yttrium zirconate in P2_1
functional: HSE06
calculated least direct gap: 5.86 eV
calculated band gap with spin-orbit coupling: 5.79 eV

Pb3U2Se8 in C2/m
functional: r2SCAN+rVV10
energy of formation: -0.92 eV per atom